compound & space group & case & method & remark & m$_h$* (harmonic average over directions) [mₑ] \\
\hline
VCl$_2$ & C2/m, no. 12 & -3% biaxial strain in the (001) plane, other dimensions held & DFT-LDA & doubtful & 6.793 \\
ordered SrSe$_{0.25}$S$_{0.75}$ & Pm$\bar{3}$m, no. 221 & - & GGA-PBE & - & 0.487 \\
Ba2Ag2CTe & P-6m2 & - & LAK & - & 0.137 \\
ordered Sn$_{0.5}$Si$_{0.5}$O$_2$ & P6$_3$mc, no. 186 & - & r²SCAN & doubtful & 2.832 \\
In2GaAlS6 & P-6m2 & at 2 GPa & GGA-PBE & - & 0.823 \\
Na$_2$CuF$_4$ & P2$_1$/c, no. 14 & -1.5% biaxial strain in the (100) plane & GGA-PBEsol & doubtful & 6.589 \\
Na$_6$SbAsO$_8$ & P23, no. 195 & - & DFT-LDA & - & 3.957 \\
CsTlPtCl$_3$Br$_3$ & R3m, no. 160 & - & DFT-LDA & doubtful & 1.083 \\